DFT results

compound & symmetry & system & functional & change in total supercell magnetisation on introducing a vacancy [Bohr magnetons] \\
\hline
Zr$_{15}$CrO$_6$N$_{18}$ & R3, No. 146 & $\mathrm{V_{N}}^{×}$ & DFT (r2SCAN) & 1 \\
Y$_2$Pb$_2$O$_7$ & Fd$\bar{3}$m, No. 227 & $\mathrm{V_{O}}^{×}$ & hybrid DFT (HSE06) & 0.00 \\
Na$_{2}$CoTeO$_{6}$ & R3 & neutral O vacancy (V$_{\mathrm{O}}$) & r2SCAN+U & 2 \\
Sn$_2$Ag$_2$Ca$_3$P$_4$ & P$\bar{3}$m1, No. 164 & $\mathrm{V_{Ag}}^{×}$ & r2SCAN+rVV10 & 0.00 \\
NiY$_2$SiCl$_2$ & P3m1, No. 156 & $\mathrm{V_{Cl}}^{×}$ & r2SCAN+rVV10 & 0.43 \\
YInO3 & P63cm & neutral O vacancy & DFT (r2SCAN) & 0.00 \\
Hf$_2$ScLiS$_6$ & P$\bar{3}$1m, No. 162 & $\mathrm{V_{S}}^{×}$ & DFT (r2SCAN) & 1.13 \\
Ta$_2$Ag$_3$Cs$_6$SbTe$_{12}$ & C2/c, No. 15 & $\mathrm{V_{Ag}}^{×}$ & r2SCAN+rVV10 & 0.00 \\
LuTiN2 & R-3m & neutral N vacancy & DFT (r2SCAN) & 0.00 \\
Ba7Cd2Te8 & R-3m & neutral Cd vacancy & r2SCAN+rVV10 & 0.00 \\
InCuIr$_2$Hf$_3$Sb$_2$ & Imm2, No. 44 & $\mathrm{V_{Cu}}^{×}$ & DFT (r2SCAN) & 0.97 \\
Mn2Sc3AlO8 & P4332 & neutral O vacancy & r2SCAN+U & 0.00 \\